Simulation summary

ωB97M-V//ωB97X-D3(BJ) predicts that gaseous RuCp2 (name: bis(cyclopentadienyl)ruthenium) has a Ru 4d character of the orbital vacated on vertical ionization of 85 %, a C 2p character of the orbital vacated on vertical ionization of 14 % and a root-mean-square (RMS) radius of the orbital from which the electron is removed in vertical ionization of 1.3 Å. ωB97M-V//ωB97X-D3(BJ) predicts that gaseous RuOF2 (name: difluorooxoruthenium) has a Ru 4d character of the orbital vacated on vertical ionization of 76 %, a F 2p character of the orbital vacated on vertical ionization of 10 %, a Ru 5s character of the orbital vacated on vertical ionization of 9 % and a root-mean-square (RMS) radius of the orbital from which the electron is removed in vertical ionization of 1.2 Å. ωB97M-V//ωB97X-D3(BJ) gives gaseous RuCpCl (name: chloro(cyclopentadienyl)ruthenium) a Ru 4d character of the orbital vacated on vertical ionization of 69 %, a Cl 3p character of the orbital vacated on vertical ionization of 15 %, a Ru 5s character of the orbital vacated on vertical ionization of 10 % and a root-mean-square (RMS) radius of the orbital from which the electron is removed in vertical ionization of 1.5 Å. ωB97M-V//ωB97X-D3(BJ) gives gaseous Ru(C4H6)(CO)2 (name: (butadiene)dicarbonylruthenium) a Ru 4d character of the orbital vacated on vertical ionization of 62 %, a C 2p character of the orbital vacated on vertical ionization of 24 %, an O 2p character of the orbital vacated on vertical ionization of 7 % and a root-mean-square (RMS) radius of the orbital from which the electron is removed in vertical ionization of 1.7 Å.